First-principles data

compound	symmetry	system	functional	largest atomic spin magnetic moment [Bohr magnetons]
CoBr<sub>2</sub>	P-3m1	2D sheet, 2L	mTASK	2.733
CsCaMnCl<sub>6</sub>	C2	(100)-oriented surface, 3.5 Å thick layer	r²SCAN	3.614
NaFeO<sub>6</sub>I	P312	(11-20)-oriented surface, 7.5 Å thick layer	r2SCAN+rVV10	4.017
TaMn<sub>4</sub>Al<sub>3</sub>	P4/mmm	(110)-oriented surface, 6.3 Å thick layer	GGA-PBEsol	2.843